Simulation summary

According to r2SCAN+rVV10, La,Nb co-doped antipolar orthorhombic Pbca Hf<sub>0.5</sub>Zr<sub>0.5</sub>O<sub>2</sub> with 12.5% La and 12.5% Nb on the cation sites (stress-free, one quasi-random Hf12Zr12La4Nb4O64 cell) has an effective coordination number of Nb of 6.4, a mean bond length of Nb of 2.042 Å, an effective coordination number of O of 3.2 and a mean bond length of O of 2.140 Å.